When Re2MoO9 (Cmmm) is calculated with DFT-PBE, the unit cell dimension a is 7.373 angstrom, the unit-cell parameter b is 12.85 angstrom and the lattice parameter c is 3.788 angstrom.

When Na2CoGaO4 (C2/m) is calculated with DFT-PBEsol, the unit cell dimension a is 10.61 angstrom, the unit-cell parameter b is 2.939 angstrom and the lattice parameter c is 5.080 angstrom.